{"compound": "amorphous SiO2 surface bearing 4.1 OH groups per nm²", "system": "1-octanethiol adsorbed, 2.90 nm² of surface per supercell", "method": "optB88-vdW//r²SCAN+rVV10", "remark": "not checked against measurements; one patch of a glass that a learned potential made; the slab has a lower form", "molecular adsorption energy (negative if bound) [eV]": -1.32}
{"compound": "ZnGaInO4", "space_group": "P2/m", "system": "point defect Cr_{Ga}, Ga and Zn ordered in rows, charge 0, spin 3/2, about Cs symmetry, nucleus: Zn with 4 O at 1.98 to 2.01 Å, 3.35 Å from the atom with the most spin, mean of 2 alike", "method": "DFT-HSE06", "remark": "the isotropic part lacks core polarization", "isotropic ⁶⁷Zn hyperfine coupling a [MHz]": 2.83, "axial ⁶⁷Zn hyperfine coupling b (A∥ = a + 2b) [MHz]": 0.20}
{"compound": "gaseous RuCl", "method": "ωB97M-V//PBE0-D3(BJ)", "remark": "spin-orbit coupling is treated only roughly", "ground-state spin multiplicity": 4}
{"compound": "single gas-phase pair of neutral Tc and Bi atoms", "system": "for the lowest state found, signed by the polarity of the bismuth end", "method": "scalar-relativistic r²SCAN", "dipole moment (0.9 Å apart) [D]": 2.89, "dipole moment (1 Å apart) [D]": 0.93, "dipole moment (1.1 Å apart) [D]": 0.75, "dipole moment (1.2 Å apart) [D]": 0.76, "dipole moment (1.3 Å apart) [D]": 1.58, "dipole moment (1.4 Å apart) [D]": 1.12}
{"compound": "CH3OH adsorbed on Mo(110)", "method": "rev-vdW-DF2", "shortest bond from adsorbate O to surface Mo [Å]": 2.25, "C-H bond length within the adsorbate [Å]": 1.10, "C-O bond length within the adsorbate [Å]": 1.45, "O-H bond length within the adsorbate [Å]": 0.98}
{"compound": "Ti", "space_group": "P6_3/mmc", "system": "alternating A- and B-type close-packed steps on the (0001) surface, stepped (01-16) face without reconstruction, monolayer steps, 7.5 Å terrace width, two alternating step edges averaged", "method": "DFT-PBEsol", "lowering of the step energy by relaxation (per period) [meV]": 40, "number of missing neighbours per period (within 3.41 Å, beyond the terraces')": 2, "step period [Å]": 2.90, "step height [Å]": 2.30}
{"compound": "tungsten cluster (n = 2) on a bare GaN(10-10) substrate", "system": "lowest-energy 3D or upright configuration", "method": "r²SCAN+rVV10", "shortest W-W distance within the cluster [Å]": 2.26, "shortest distance to a surface N atom [Å]": 1.95, "net Bader charge on the cluster [e]": 0.86, "net Hirshfeld spin moment on the cluster [μB]": 2.5, "adhesion energy against the free cluster frozen in this shape (positive if bound) [eV]": 3.95}
{"compound": "zinc-blende GaAs", "space_group": "F-43m", "system": "point defect P_{Ga}, charge state +2, free-carrier scattering neglected, defect concentration 1 × 10²⁰ cm⁻³", "method": "PBEsol (partly with r²SCAN force constants) + T-matrix and Boltzmann transport", "remark": "the same calculation in r2SCAN missed its lab check on dopants that give free carriers; the defect's scattering is probably a little low", "lattice thermal conductivity at 300 K (with only the defect's force-constant change) [W/(m K)]": 29.4}
{"compound": "wurtzite Al0.75Sc0.25N in which Zn replaces 12.5% of the cations and 4.17% of the N sites are left vacant for charge compensation", "system": "zero stress, single Al30Sc12Zn6N46 SQS, homogeneous polarization switching via the nonpolar h-BN-like phase", "method": "r²SCAN+rVV10", "spontaneous polarization (half the charge switched along c) [μC/cm²]": 101.5, "mean travel of the anions relative to the cations [Å]": 1.009, "effective charge of an anion over its travel [e]": -3.01}
{"compound": "decomposition of CH2NH2* to CHNH2* and H* on the Sc/Si-terminated (010) surface of ScSi indexed with c < a < b", "method": "harmonic transition-state theory on RPBE//rev-vdW-DF2", "log10 of the forward rate constant in s⁻¹ (200 °C)": -3.6, "log10 of the forward rate constant in s⁻¹ (300 °C)": -0.7, "log10 of the forward rate constant in s⁻¹ (400 °C)": 1.3, "log10 of the backward rate constant in s⁻¹ (300 °C, per site at unit coverages)": 5.8}
{"compound": "CHCHCHCHCH on the Si-terminated (111) surface of NiSi2", "method": "rev-vdW-DF2", "net Bader charge on the adsorbate [e]": -1.90, "work function change on adsorption (one adsorbate per 1.15 nm²) [eV]": -0.48, "highest harmonic wavenumber of the adsorbate [cm-1]": 3013}
{"compound": "HfSi2", "space_group": "Cmcm", "system": "point defect Si_{Hf}", "method": "LAK + defect scattering theory", "remark": "not checked against measurements", "residual resistivity in the dilute limit (averaged over directions) [μΩ cm per at.%]": 18.2}